Simulation summary

| Compound | Symmetry | Case | Theory | Result |
|---|---|---|---|---|
| ZnBa | P63/mmc | (10-10) slab, 12.0 Å thick film | AM05 | density of states within about 0.2 eV of the Fermi level 0.689 states/eV per atom |
| Ga3FeNb2 | P63/mmc | (10-10) slab, 13.1 Å thick film | HISS | calculated band gap 0.00 eV |
| DyAgSn | P63mc | - | r²SCAN | calculated band gap 0.00 eV |
| Ta4HfC3N | Cm | - | GGA-PBEsol | volume 12.1 Å³ per atom |